## Cu₄Pd₈Y (No. 139)
r2SCAN results
magnetic moment per atom: 0.00 μB/atom

## CuPd₃Ba₄ (No. 25)
r2SCAN results
magnetic moment per atom: 0.00 μB/atom

## TiP (P63/mmc)
r2SCAN results
magnetic moment per atom: 0.00 μB/atom

## Tl5CeS4 (C2/m)
r2SCAN results
magnetic moment per atom: 0.00 μB/atom